Calculated properties

Calculations on Fe5B3 in I4/mcm with DFT (r2SCAN) yield an interband ε2 (0.5 eV) of 64, an interband ε2 (0.75 eV) of 50, an interband ε2 (1 eV) of 38, an interband ε2 (1.25 eV) of 29, an interband ε2 (1.5 eV) of 22 and an interband ε2 (2 eV) of 19. With DFT (r2SCAN), we obtain for YbAu3 in Pmmn an interband ε2 (3 eV) of 6.3 and an interband ε2 (5 eV) of 5.8. With DFT (r2SCAN), we obtain for Sr3Pt7In2 in R-3m an interband ε2 (3 eV) of 9.0 and an interband ε2 (5 eV) of 5.3. Calculations on ZnInGa3 in I4mm with DFT (r2SCAN) yield an interband ε2 (3 eV) of 11 and an interband ε2 (5 eV) of 2.2. Calculations on TiIrZn2 in Pmmn with DFT (r2SCAN) yield an interband ε2 (0.5 eV) of 11, an interband ε2 (0.75 eV) of 16, an interband ε2 (1 eV) of 25, an interband ε2 (1.25 eV) of 34, an interband ε2 (1.5 eV) of 32 and an interband ε2 (2 eV) of 26. With DFT (r2SCAN), we obtain for Zr3Pd2Zn4 in Cccm an interband ε2 (0.5 eV) of 48, an interband ε2 (0.75 eV) of 50, an interband ε2 (1 eV) of 52, an interband ε2 (1.25 eV) of 47, an interband ε2 (1.5 eV) of 39 and an interband ε2 (2 eV) of 27. With DFT (r2SCAN), we obtain for La5Cu4GaAl15 in I4mm an interband ε2 (0.5 eV) of 74, an interband ε2 (0.75 eV) of 64, an interband ε2 (1 eV) of 45, an interband ε2 (1.25 eV) of 34, an interband ε2 (1.5 eV) of 29 and an interband ε2 (2 eV) of 25. Calculations on Sr2AuGa3Ge4 in P-4m2 with DFT (r2SCAN) yield an interband ε2 (3 eV) of 18 and an interband ε2 (5 eV) of 6.2.